formula & space group & case & theory & remark & result \\
\hline
additional He atom in a-Ru₅₀Ta₅₀ & - & in one cell, at the highest saddle of the easiest endless path, with nearby atoms Ta 2.00, Ta 2.01, Ta 2.25, Ta 2.36, Ta 2.53 Å away, without zero-point energy & PBEsol on rescaled r²SCAN geometries & not checked against measurements; for H in metallic glasses such barriers are mostly above the measured ones; a learned potential made the glass & activation energy of permeation (per atom, from He gas) 3.94 eV; activation energy of diffusion 1.17 eV \\
tetragonal Ta₄N₅ & No. 87 & diffusion of interstitial Sb & r2SCAN & - & Bader charge of Sb (at the transition state) 1.99 e; magnetic moment of Sb (at the transition state) 0 μB; relaxation volume (at the transition state) 20.4 Å³; shortest Sb-N distance (at the transition state) 2.15 Å \\
clean monoclinic HfO₂(1̄11) slab & - & O atom (in C12H10Co2O6; bonded to C; one of 3 alike) of reacted dicobalt hexacarbonyl tert-butylacetylene (rearranged), at a coverage of 0.76/nm² & r²SCAN ΔSCF on r²SCAN+rVV10 geometries & its lab check passed, but had no case like this; other products may be lower & initial-state part of the O 1s shift (relative to the substrate's own line) 3.20 eV \\
I-doped 2H-WS₂ (P63/mmc) with 2.08% of S sites substituted (7.7×10²⁰ cm⁻³) & - & bulk layered structure, periodically repeated neutral impurities, r2SCAN+rVV10 lattice of the pure host, spin-orbit coupling not included & TASK on r²SCAN+rVV10 geometries & not checked against measurements; its carriers are neither clearly free nor bound & calculated change in the band gap on doping (between the host-like band edges) -0.096 eV \\
AlN(0001), with three F for every four top Al atoms & - & surface Al atom (bonded to 3 N, and to C and Zn of the adsorbate; 1.7 Å below the adsorbate-free surface's top heavy atom; one of 2 alike) beside intact adsorbed ZnEt2, coverage 1.00 per nm² & r²SCAN on r²SCAN+rVV10 geometries & the slab has an unscreened polarization field; at best metastable, as a reacted form is lower; a bond of the surface opens & Bader charge of Al (ground state) 2.38 e; Bader charge of Al (with the core hole, counting its charge) 2.50 e; range of the initial-state Al 2p3/2 shifts over the like atoms (highest less lowest) 0.17 eV \\
clean Ru(0001) & - & C atom (bonded to O and 3 C; one of 4 alike) of intact adsorbed Hf(OtBu)4, at a coverage of 0.63/nm² & RPBE ΔSCF on r²SCAN+rVV10 geometries & its lab check passed, but had no case like this & core-level C 1s binding energy (from the Fermi level, calibrated to one measured line) 286.45 eV \\
cubic niobium & No. 229 & under (110)[001] shear, all other stress components relaxed & r2SCAN & the structure may change to another form before the highest stress; past the first instability in r2SCAN & shortest Nb-Nb distance (among the unstrained crystal's neighbours, at the highest stress) 2.62 Å; longest Nb-Nb distance (among the unstrained crystal's neighbours, at the highest stress) 3.56 Å \\
reaction Zr(CH3O)(MeCp)2(CH3)* + H* → Zr(MeCp)2(CH3)* + CH3OH* on Si-terminated ZrSi2(021) (axes c < a < b) & - & - & harmonic transition-state theory on rev-vdW-DF2 & this method missed its lab check on barriers; only an estimate, as no saddle converged & log10 of the forward rate constant in s⁻¹ (200 °C, per site at unit coverages) -10.2; log10 of the forward rate constant in s⁻¹ (300 °C, per site at unit coverages) -6.2; log10 of the forward rate constant in s⁻¹ (400 °C, per site at unit coverages) -3.4; log10 of the backward rate constant in s⁻¹ (300 °C, per site at unit coverages) 2.9 \\
clean Mo(110) & - & band of the in-plane vibration of H bonded to three Mo (mixed with the up-and-down vibration of H bonded to three Mo; the higher in wavenumber of 2 such; one mode per cell) at the reacting site after the step NMe2* → MeN=CH2* + H* (earlier: NMe2 is adsorbed alone), cell covering 1.1 square nanometres & r²SCAN+rVV10 & the product may have lower forms & share of the named motion in the band 59 % \\
Al substituting for Cu at the Σ5 (310)[001] symmetric tilt grain boundary in fcc Cu & - & one Al atom per 0.20 nm² of boundary, pulled along its normal at 0 K with the lateral lattice held, 40-site bicrystal 3.6 Å across at its narrowest with boundaries 12 Å apart, strain counted from the clean bicrystal's length, tension positive & PBEsol & not fully relaxed & normal stress (at 21.75% strain) 13.4 GPa; normal stress (at 22.5% strain) 13.6 GPa; normal stress (at 24% strain) 13.9 GPa \\
SiI₃N(CH₃)₂(ads) → SiI₂N(CH₃)₂(ads) + I(ads) on HfSi(210) (Si termination, b < c < a setting) & - & - & RPBE//rev-vdW-DF2 & it probably has a faster way to split; further bonds break past the saddle & energy of the transition state relative to the gas-phase reactant -0.65 eV \\
the gas-phase ligand exchange RuF5 + GeH4 → RuHF4 + GeH3F & - & - & PBE0-D3(BJ)//ωB97X-D3(BJ) & not checked against measurements & reaction enthalpy at 298 K -135.4 kJ/mol \\
surface reaction CH₃CCHC(ads) → CH₂CCHC(ads) + H(ads) on ScSi(010) with mixed Sc/Si termination (c < a < b) & - & - & RPBE//rev-vdW-DF2 & - & activation barrier from the adsorbed reactant 1.31 eV \\
gaseous BiF5 & - & name: bismuth pentafluoride & binary-encounter-Bethe (BEB) theory on Hartree-Fock orbitals with an ωB97M-V threshold & this method missed its lab check & peak total electron-impact ionization cross section 7.47 Å² \\
oxygen vacancy near the interface between amorphous Al₂O₃ and ZnO(112̄0) & - & a-Al₂O₃ side, 5.3 Å from interface 2, site with 3 Al nearest neighbors & HSE06 & one site in one model; a metastable level; this method missed its lab check; includes rebonding & vertical level above valence band of ZnO (charge 0 to +1) 0.69 eV; relaxation energy after the vertical transition (charge 0 to +1) 1.81 eV; mass-weighted displacement ΔQ between the charge states (+1/0) 6.0 amu^½ Å \\
bare hexagonal La2O3(0001) & - & ordered monolayer of the thiol C6H6S (R-SH → RS* + H*, R = phenyl, H* on a surface anion), 4.99 molecules per nm², 2 per cell & BEEF-vdW on rev-vdW-DF2 geometries & not checked against measurements; includes a rearrangement of the surface & reaction energy per molecule (from the uncoated surface and the gas, negative if favourable) -0.68 eV \\